Computed values

Calculations on Ni2ScSb (space group P63/mmc) with DFT-PBEsol yield a bulk modulus of 140 GPa. Calculations on Sc4CSeS2 (space group Cmmm) with HISS yield a bulk modulus of 116 GPa. With DFT-PBEsol, we obtain for CrAlZr6O2 (space group Amm2) a bulk modulus of 150 GPa. With MACE-MPA-0 (machine-learned potential), we obtain for Sn2IrRhCa (space group P4/nmm) a bulk modulus of 87 GPa. Calculations on NiCo3Fe12 (space group Pm-3m) with DFT-PBEsol yield a bulk modulus of 214 GPa. Calculations on Rh5Ru4 (space group I4/mmm) with PET-OMAD-S (machine-learned potential) yield a bulk modulus of 291 GPa. With DFT (r2SCAN), we obtain for Rb2Ga2As2O (space group C2/m) a bulk modulus of 34 GPa. With PET-OMAD-S (machine-learned potential), we obtain for Zn2PSb2As (space group Cc) a bulk modulus of 57 GPa. Calculations on PtK2IBr3 (space group Amm2) with DFT-PBEsol yield a bulk modulus of 12 GPa. Calculations on ordered MgZr0.5Ti0.5 (space group P4mm) with DFT-PBEsol yield a bulk modulus of 61 GPa. Calculations on ScCsGeBr6 (space group P312) with PET-OMat-S (machine-learned potential) yield a bulk modulus of 12 GPa. With SevenNet-l3i5 (machine-learned potential), we obtain for LaCaAsSe (space group R3m) a bulk modulus of 50 GPa. Calculations on ordered Cd0.625Hg0.375Te (space group P-4) with DFT-PBEsol yield a bulk modulus of 41 GPa. With SevenNet-l3i5 (machine-learned potential), we obtain for Ba3FeNb2O9 (space group P-3m1) a bulk modulus of 127 GPa. With DFT-PBEsol, we obtain for ZrTiO (space group P3m1) a bulk modulus of 180 GPa. With DFT-PBEsol, we obtain for Fe3InPb2 (space group Cmmm) a bulk modulus of 90 GPa.